Simulation summary

Compound & Symmetry & Case & Method & Remark & Result \\
\hline
Ga3AlAs3N & Pmm2 & - & DFT (r2SCAN) & - & average volume per atom 19.1 Å³ per atom \\
YK$_2$O$_6$I & Fm$\bar{3}$m & - & DFT (PBEsol) & - & Hill shear modulus 79.34 GPa; E$_{Hill}$ 196.7 GPa; second-order elastic constant C$_{11}$ 274.7 GPa; second-order elastic constant C$_{12}$ 51.21 GPa; second-order elastic constant C$_{44}$ 62.90 GPa \\
Al$_3$RuY$_3$Si$_2$ & P$\bar{6}$2m & - & SevenNet-0 (machine-learned potential) & - & second-order elastic constant C$_{44}$ 34.61 GPa; VRH Poisson's ratio 0.372; longitudinal acoustic velocity (polycrystalline average) 5.115 km/s; speed of sound (shear waves, polycrystal) 2.308 km/s; θ$_D$^el 287.9 K \\
TiNa$_2$TeO$_6$ & R3 & - & DFT (r2SCAN) & - & lowest zone-centre optic mode frequency (negative when imaginary) 163.1 1/cm \\
CuPtMo$_6$ & Pm$\bar{3}$ & - & BEEF-vdW & - & average volume per atom 15.4 Å³ per atom \\
Ga$_4$N$_3$As & P3m1 & - & HSE12 & - & DOS within ~0.2 eV of E$_F$ 0.043 states/eV per atom \\
SnTiBa$_2$O$_6$ & Fm$\bar{3}$m & at 3 gigapascals & DFT (PBEsol) & - & lowest zone-centre optic mode frequency (negative when imaginary) 124.0 1/cm; orientation-averaged phonon thermal conductivity at room temperature 8.149 W/(m·K); isotopically pure lattice thermal conductivity κ$_{pure}$ at room temperature, averaged over x, y and z 8.237 W/(m·K) \\
YB$_2$C$_2$ & I4/mcm & - & DFT-LDA & - & ΔE$_f$ -0.51 eV per atom \\
Pt$_2$NbCd & P4/mmm & - & DFT (r2SCAN) & - & lowest zone-centre optic mode frequency (negative when imaginary) 83.72 1/cm \\
CaMgGe$_2$P$_4$ & I$\bar{4}$ & - & DFT (PBEsol) & - & ΔE$_f$ -0.37 eV per atom \\
Zn$_2$Rh$_2$CaB & P4/mmm & - & DFT (PBEsol) & - & ΔE$_f$ -0.47 eV per atom \\
PbLi$_2$GeSe$_4$ & I$\bar{4}$2m & - & mBJ & - & direction-averaged hole mass m$_h$ (harmonic mean) 0.672 m_0 \\
Zn$_2$Mg$_4$S$_4$TeSe & Cm & under +4.5% shear between [001] and [010] & PET-OMat-S (machine-learned potential) & without LO-TO splitting & highest-frequency Γ mode without LO–TO splitting 339 1/cm \\
HfAg$_2$LiNaS$_4$ & P$\bar{4}$2m & - & vdW-DF3-opt1 & doubtful & direction-averaged hole mass m$_h$ (harmonic mean) 0.913 m_0; maximum phonon frequency at Γ (simulation cell) 447.8 1/cm \\
D022 Al$_3$Ta & - & under +1.5% shear between [100] and [001] & DFT-LDA & - & DOS within ~0.2 eV of E$_F$ 0.163 states/eV per atom; avg. Fermi velocity v$_F$ 3.267 10⁵ m/s; energy difference ΔE with respect to the unstrained lattice 1.211 meV per atom; shear component of the stress tensor 1.698 GPa \\
HfZrCO & R3m & - & SevenNet-0 (machine-learned potential) & without LO-TO splitting & highest-frequency Γ mode without LO–TO splitting 499 1/cm \\
PtFeF$_6$ & R$\bar{3}$ & - & r²SCAN+rVV10 & - & ΔE$_f$ -1.95 eV per atom \\
Co$_2$N & Pnnm & under +3.6% shear between [010] and [100] & PET-OMat-S (machine-learned potential) & without LO-TO splitting & highest-frequency Γ mode without LO–TO splitting 687 1/cm \\
CoFe$_2$ & P$\bar{3}$m1 & (0001)-plane biaxial strain: -1.5% & EAM (force field) & - & average volume per atom 11.2 Å³ per atom \\
Sr2CaAg & P4mm & - & MS-B86bl & - & average volume per atom 40.9 Å³ per atom \\
BiPbPtO$_6$ & P312 & (0001)-plane biaxial strain: +1.2% & hybrid DFT (HSE06) & - & DOS within ~0.2 eV of E$_F$ 0.278 states/eV per atom; energy difference ΔE with respect to the unstrained lattice 3.072 meV per atom; average in-plane normal stress (+ tensile, − compressive) 2.997 GPa \\
InSc$_5$N$_6$ & P$\bar{3}$m1 & - & LAK & - & direction-averaged hole mass m$_h$ (harmonic mean) 0.411 m_0 \\
HgZn4Te5 & Imm2 & - & Stillinger-Weber (force field) & - & Hill shear modulus 18.95 GPa; E$_{Hill}$ 50.52 GPa; VRH Poisson's ratio 0.333; longitudinal acoustic velocity (polycrystalline average) 3.488 km/s; speed of sound (shear waves, polycrystal) 1.746 km/s; θ$_D$^el 188.9 K \\
Sc4GaC2Sb & P-6m2 & - & DFT (PBEsol) & doubtful: the average over energy may be far from the value at the Fermi level itself, and can even change the other way & DOS within ~0.2 eV of E$_F$ 0.409 states/eV per atom \\